With HSE06 hybrid DFT, we obtain for a Ge DB (three Ge back bonds) with the DB atom replaced by B near the Al2O3/Ge(001) interface (0.5 Å from the bottom Al2O3/Ge(001) interface (interface 2), on the Ge side) (remark: one site in one model; this method missed its lab check) an isotropic part of the 11B hyperfine tensor at the atom with the largest spin, charge state -1 of 69.0 MHz.